Calculated properties

Calculations on orthorhombic Cs2O3Ti (Cmcm, #63) with HSE06 hybrid DFT yield a net magnetic moment μ of 0.00 μB per atom.
With r2SCAN meta-GGA, we obtain for orthorhombic La2Pt (Pnma, #62) a net magnetic moment μ of 0.09 μB per atom.